* Sc5Ni2Ir [No. 140]: DFT-r2SCAN λ_dip (reflectance) 500 nm, dip reflectance 45 %
* CaAc2TlN [P4/mmm]: r²SCAN+rVV10 λ_dip (reflectance) 520 nm, dip reflectance 43 %
* Sr2AgIn4Ga3 [No. 115]: DFT-r2SCAN λ_dip (reflectance) 470 nm, dip reflectance 58 %
* TiFeIrSn [No. 216]: DFT-r2SCAN λ_dip (reflectance) 490 nm, dip reflectance 45 %
* SbP2O6 [Cmcm]: DFT-r2SCAN λ_dip (reflectance) 630 nm, dip reflectance 8 %
* Ba4La3YTe8 [No. 166]: r²SCAN+rVV10 λ_dip (reflectance) 630 nm, dip reflectance 9 %
* HfTaCAs [P63mc]: DFT-r2SCAN λ_dip (reflectance) 440 nm, dip reflectance 39 %
* Nd3Ni6Si2 [No. 229]: DFT-r2SCAN λ_dip (reflectance) 480 nm, dip reflectance 45 %
* Sr3In2Sn [No. 65]: DFT-r2SCAN λ_dip (reflectance) 530 nm, dip reflectance 49 %
* MnPt3 [No. 194]: DFT-r2SCAN λ_dip (reflectance) 420 nm, dip reflectance 53 %
* In3BiTe [No. 11]: r²SCAN+rVV10 λ_dip (reflectance) 450 nm, dip reflectance 57 %
* Y3Ru2Cu [No. 123]: DFT-r2SCAN λ_dip (reflectance) 390 nm, dip reflectance 37 %
* Sc2Cu2Al [No. 127]: DFT-r2SCAN λ_dip (reflectance) 630 nm, dip reflectance 51 %
* CsPdSe [C2/m]: r²SCAN+rVV10 λ_dip (reflectance) 500 nm, dip reflectance 13 %
* BaLa5Se6 [C2/m]: r²SCAN+rVV10 λ_dip (reflectance) 430 nm, dip reflectance 7 %
* Sc5AgAu4 [No. 123]: DFT-r2SCAN λ_dip (reflectance) 510 nm, dip reflectance 25 %
* ScZrPd14 [No. 123]: DFT-r2SCAN λ_dip (reflectance) 660 nm, dip reflectance 53 %
* Ta2AuC [No. 194]: DFT-r2SCAN λ_dip (reflectance) 470 nm, dip reflectance 45 %
* CaAg3In2 [P63/mmc]: DFT-r2SCAN λ_dip (reflectance) 630 nm, dip reflectance 66 %
* GdPd [No. 63]: DFT-r2SCAN λ_dip (reflectance) 410 nm, dip reflectance 39 %
* GdH2 [Fm-3m]: DFT-r2SCAN λ_dip (reflectance) 610 nm, dip reflectance 16 %
* SrCaGe4 [No. 71]: DFT-r2SCAN λ_dip (reflectance) 590 nm, dip reflectance 38 %
* Na15Pb4 [No. 220]: DFT-r2SCAN λ_dip (reflectance) 420 nm, dip reflectance 47 %
* YScSeS [No. 160]: DFT-r2SCAN λ_dip (reflectance) 390 nm, dip reflectance 15 %